Nd2Ir3Pt [No. 166] by MS-B86bl -> net magnetic moment 1.1 μB per atom
TiGaB [P-6m2] by GGA-PBEsol -> elastic Debye temperature 615.4 K
InGa6As5Sb2 [No. 44] by r2SCAN+rVV10+SOC -> volume 25 Å³ per atom
MnZn3Te4 [No. 111] by WC (remark: doubtful: it includes the strain energy of another functional's geometry) -> formation energy -0.3 eV per atom